Q: What does r²SCAN give for PtMn2Zr3 (No. 123)?
A: The main component Vzz of the EFG tensor at Mn is 1.34 ×10²¹ V/m², the asymmetry parameter of the electric field gradient at Mn is 0.00, the magnitude of e²qQ/h at the Mn site is 10.7 MHz and the highest NQR transition frequency for Mn is 3.21 MHz.

Task: estimate the r²SCAN result for Al3Rh2Ba3 (No. 62).
Answer: main component Vzz of the EFG tensor at Rh 9.04 ×10²¹ V/m² and asymmetry parameter of the electric field gradient at Rh 0.50